{"formula": "Si", "case": "substitutional gallium (GaSi), charge -1", "xc": "DFT (r2SCAN)", "diagonal element of the isotropic on-site force-constant matrix of Ga [eV/Å²]": 11.3}
{"formula": "BN", "sg": "F-43m", "case": "aluminum at an interstitial site (Al(i)), charge +3, no free-carrier scattering, 1e20 defects/cm³", "xc": "r²SCAN + T-matrix and Boltzmann transport", "remark": "this method missed its lab check on dopants that give free carriers; the defect's scattering is probably a little low", "κ_lat at room temperature with defect-induced IFC changes alone (defect mass set to zero) [W/(m K)]": 345}
{"formula": "amorphous In-Ga oxide (In:Ga = 2:1)", "case": "O atom (bonded to 3 In and 1 Ga at 1.87 to 2.33 Å), defect-free, quenched sample 1", "xc": "LAK on r²SCAN geometries", "remark": "such values missed their lab check; a learned potential made the glass", "nuclear quadrupole coupling constant C_Q of ¹⁷O [MHz]": 2.68}
{"formula": "Zn + Bi system (two neutral atoms in free space)", "case": "lowest electronic state found, head-on collision, by centre-of-mass energy", "xc": "scalar-relativistic Hartree-Fock", "remark": "not checked against measurements", "internuclear separation at closest approach for E = 300 eV [Å]": 0.928, "internuclear separation at closest approach for E = 1000 eV [Å]": 0.683, "internuclear separation at closest approach for E = 3000 eV [Å]": 0.502}
{"formula": "monoclinic ZrO2", "sg": "P2_1/c", "case": "iron dopant on a zirconium site (FeZr), in its lowest form at each charge", "xc": "DD-r²SCAN", "remark": "the spin is unsure; the supercell may bias an open shell's anisotropy; not checked against measurements", "P_min (q = 0), lowest principal value of the elastic dipole tensor Pij (P > 0 for expansion) [eV]": -12.0, "middle principal value of the elastic dipole tensor Pij at q = 0 (positive = expands the crystal) [eV]": -3.7, "largest principal value of the elastic dipole tensor in charge state 0 (positive for lattice expansion) [eV]": 0.6}
{"formula": "gas-phase reaction HfI4 + cyclo[CH2SiH2CH2SiH2] → Hf(CH2SiH2CH2SiH2I)I3", "case": "second reactant: a molecular model of a carbosilane ring of two Si; surface modeled: a low-k organosilicate", "xc": "transition-state theory with Eckart tunneling on r²SCAN-D4//ωB97X-D3(BJ)", "remark": "not checked against measurements; another of the model's groups binds in the highest saddle, which may lie too low", "decadic logarithm of the reaction rate constant in cm³ per molecule per second at 100 °C in the high-pressure limit": -29.4, "decadic logarithm of the reaction rate constant in cm³ per molecule per second at 200 °C in the high-pressure limit": -26.4, "decadic logarithm of the reaction rate constant in cm³ per molecule per second at 300 °C in the high-pressure limit": -24.4, "decadic logarithm of the reaction rate constant in cm³ per molecule per second at 400 °C in the high-pressure limit": -23.0}
{"formula": "elementary step OSiO* + * → SiO* + O* on Rh(111)", "xc": "RPBE//rev-vdW-DF2", "activation barrier relative to the adsorbed reactant [eV]": 0.54}
{"formula": "free-standing (111) slab of polar orthorhombic (Pca21) HfO2 with 3 cation layers", "case": "polar axis c, with 4 H2O taken up on each face and 1 × (H⁺ taken off on the positive face and H⁺ added on the negative face) per 45 Å² cell", "xc": "r²SCAN+rVV10", "remark": "not checked against measurements; some molecules are loosely bound and turn easily; sensitive to the arrangement of H; the k-mesh can miss a band edge", "ionization energy at the positive polar face [eV]": 6.18, "E_vac − E_VBM at the negative polar surface [eV]": 5.31}